## OH-terminated amorphous SiO₂ (4.1 OH nm⁻²), band of the Si-O stretch of O bonded to Hf and Si (one mode per cell) at the reacting site before the step O-H* + (O)2Hf(NEtMe)2* → (O)3Hf(NEtMe)* + HNEtMe (earlier: Hf(NEtMe)4 binds at O-H and loses NEtMe as HNEtMe, then the grafted group loses NEtMe as HNEtMe to another O-H), computational cell 1.5 nm² in area
rev-vdW-DF2 results
remark: one small patch, and a learned potential made the glass
mean length of the stretching bonds: 1.624 Å